First-principles data

We ran r²SCAN on intermetallic Os6Ir (space group #62) and found that its crystal density is 22.55 g/cm3, its energy relative to competing phases is -4 meV/atom, its crystal binding energy relative to isolated atoms is 7.99 eV per atom and its electronic density of states at the Fermi level N(EF) is 0.57 per eV per atom.

We ran r²SCAN on protactinium uranium telluride (PaUTe8) (space group #124) and found that its crystal density is 6.73 g/cm3, its energy relative to competing phases is 59 meV/atom, its crystal binding energy relative to isolated atoms is 3.64 eV per atom and its electronic density of states at the Fermi level N(EF) is 0.56 per eV per atom.

We ran r²SCAN+U+rVV10 on SrMn2O4 (space group P21/m) and found that its crystal density is 5.40 g/cm3 and its energy relative to competing phases is 56 meV/atom.

We ran r²SCAN+rVV10 on Tl3MnBr5 (space group C2/c) and found that its crystal density is 6.60 g/cm3, its energy relative to competing phases is 41 meV/atom and its crystal binding energy relative to isolated atoms is 3.01 eV per atom.

We ran r²SCAN on calcium palladium germanide (Ca4Pd3Ge) (space group #31) and found that its crystal density is 4.74 g/cm3, its energy relative to competing phases is 60 meV/atom, its crystal binding energy relative to isolated atoms is 3.73 eV per atom and its electronic density of states at the Fermi level N(EF) is 0.63 per eV per atom.

We ran r²SCAN on iron beryllium silicide (FeBeSi) (space group #43) and found that its crystal density is 5.38 g/cm3, its energy relative to competing phases is -12 meV/atom and its crystal binding energy relative to isolated atoms is 4.65 eV per atom. In the lab, FeBeSi (Γ) shows a density of 5.13 g/cm³.

When rubidium thorium bromide (Rb2ThBr6) (space group #225) is calculated with r²SCAN+rVV10, the crystal density is 4.43 g/cm3, the energy relative to competing phases is 13 meV/atom and the crystal binding energy relative to isolated atoms is 3.89 eV per atom.

We ran r²SCAN+D4 on LaBiO2Te (space group #156) and found that its crystal density is 7.75 g/cm3 and its energy relative to competing phases is 152 meV/atom.

When lithium beryllium aluminum oxide (LiBe2AlO4) (space group #164) is calculated with r²SCAN, the crystal density is 3.22 g/cm3, the energy relative to competing phases is 37 meV/atom and the crystal binding energy relative to isolated atoms is 5.95 eV per atom.

We ran r²SCAN on intermetallic Sc3BePb (space group #221) and found that its crystal density is 5.21 g/cm3, its energy relative to competing phases is 234 meV/atom, its crystal binding energy relative to isolated atoms is 3.87 eV per atom and its electronic density of states at the Fermi level N(EF) is 0.88 per eV per atom.

We ran r²SCAN+U on LiFe2O2(PO4) (space group #21) and found that its crystal density is 4.16 g/cm3 and its energy relative to competing phases is 57 meV/atom.

When silver tetrabromomercurate(II) (space group #82) is calculated with r²SCAN+rVV10, the crystal density is 5.80 g/cm3, the energy relative to competing phases is 55 meV/atom and the crystal binding energy relative to isolated atoms is 2.28 eV per atom.

When potassium cobalt sulfide (K3CoS3) (space group #12) is calculated with GGA-PBE, the crystal density is 2.27 g/cm3, the energy relative to competing phases is 25 meV/atom and the crystal binding energy relative to isolated atoms is 3.26 eV per atom.

We ran r²SCAN+rVV10 on AgAlTe2 (space group I-42d) and found that its crystal density is 5.35 g/cm3, its energy relative to competing phases is -32 meV/atom and its crystal binding energy relative to isolated atoms is 3.38 eV per atom.

We ran r²SCAN on intermetallic Li4Sn (space group #166) and found that its crystal density is 2.65 g/cm3, its energy relative to competing phases is 26 meV/atom, its crystal binding energy relative to isolated atoms is 2.28 eV per atom and its electronic density of states at the Fermi level N(EF) is 0.19 per eV per atom.

We ran GGA-PBE on K4CaSb2 (space group R-3m) and found that its crystal density is 2.07 g/cm3, its energy relative to competing phases is 175 meV/atom and its crystal binding energy relative to isolated atoms is 1.95 eV per atom.

When NaSO3F·H2O (space group Cc) is calculated with r²SCAN+rVV10, the crystal density is 2.22 g/cm3, the energy relative to competing phases is 27 meV/atom and the crystal binding energy relative to isolated atoms is 4.00 eV per atom.

We ran r²SCAN on lithium scandium niobium carbide (LiSc2NbC2) (space group #166) and found that its crystal density is 3.68 g/cm3, its energy relative to competing phases is 48 meV/atom and its electronic density of states at the Fermi level N(EF) is 0.50 per eV per atom.

We ran r²SCAN on sodium scandium oxide (Na3ScO3) (space group #12) and found that its crystal density is 2.24 g/cm3, its energy relative to competing phases is 194 meV/atom and its crystal binding energy relative to isolated atoms is 4.42 eV per atom.

We ran r²SCAN+rVV10 on strontium gold arsenide (SrAuAs) (space group #194) and found that its crystal density is 8.18 g/cm3, its energy relative to competing phases is -122 meV/atom, its crystal binding energy relative to isolated atoms is 3.99 eV per atom and its electronic density of states at the Fermi level N(EF) is 0.03 per eV per atom.

We ran r²SCAN on dipalladium trioxide (space group #167) and found that its crystal density is 7.63 g/cm3, its energy relative to competing phases is 140 meV/atom, its crystal binding energy relative to isolated atoms is 3.71 eV per atom and its electronic density of states at the Fermi level N(EF) is 0.65 per eV per atom.

When zirconium nitride (Zr2N) (space group #164) (nonmagnetic calculation) is calculated with rev-vdW-DF2, the crystal density is 6.71 g/cm3 and the electronic density of states at the Fermi level N(EF) is 1.21 per eV per atom.

We ran r²SCAN on intermetallic Cr2Ir3 (space group #164) (nonmagnetic calculation) and found that its crystal density is 17.08 g/cm3, its crystal binding energy relative to isolated atoms is 5.66 eV per atom and its electronic density of states at the Fermi level N(EF) is 0.87 per eV per atom.

When calcium nickel germanide (CaNi5Ge3) (space group #63) is calculated with r²SCAN, the crystal density is 7.01 g/cm3, the energy relative to competing phases is -7 meV/atom, the crystal binding energy relative to isolated atoms is 4.54 eV per atom and the electronic density of states at the Fermi level N(EF) is 0.46 per eV per atom.

When barium fluosilicate (space group #166) is calculated with r²SCAN, the crystal density is 4.44 g/cm3 and the crystal binding energy relative to isolated atoms is 5.34 eV per atom. As measured, it has a density of 4.29 g/cm³ (294 K).

We ran r²SCAN on intermetallic CeCo2Al6 (space group #123) and found that its crystal density is 4.77 g/cm3, its crystal binding energy relative to isolated atoms is 4.32 eV per atom and its electronic density of states at the Fermi level N(EF) is 0.27 per eV per atom.

We ran optB86b-vdW on TaTeSe (space group #160) and found that its crystal density is 8.82 g/cm3 and its electronic density of states at the Fermi level N(EF) is 1.136 per eV per atom.

When zirconium hydride (Zr7H8) (space group #166) is calculated with r²SCAN, the crystal density is 5.86 g/cm3, the crystal binding energy relative to isolated atoms is 4.37 eV per atom and the electronic density of states at the Fermi level N(EF) is 0.465 per eV per atom.

We ran r²SCAN+D4 on ZrTa2Te6 (space group P-31m) and found that its crystal density is 7.83 g/cm3 and its electronic density of states at the Fermi level N(EF) is 0.568 per eV per atom.

We ran r²SCAN on nickel zinc silicide (Ni4Zn3Si) (space group #229) and found that its crystal density is 8.39 g/cm3, its crystal binding energy relative to isolated atoms is 3.77 eV per atom and its electronic density of states at the Fermi level N(EF) is 0.544 per eV per atom.

We ran GGA-PBE on triiron boride (space group #121) and found that its crystal density is 7.71 g/cm3, its energy relative to competing phases is 23 meV/atom, its crystal binding energy relative to isolated atoms is 5.46 eV per atom and its electronic density of states at the Fermi level N(EF) is 0.64 per eV per atom. In the lab, Fe3B (tetragonal, I-4) shows a density of 7.3 g/cm³ (theoretical density).

We ran r²SCAN+rVV10 on Al3SbO6 (space group #147) and found that its crystal density is 4.46 g/cm3, its energy relative to competing phases is 28 meV/atom and its crystal binding energy relative to isolated atoms is 5.98 eV per atom.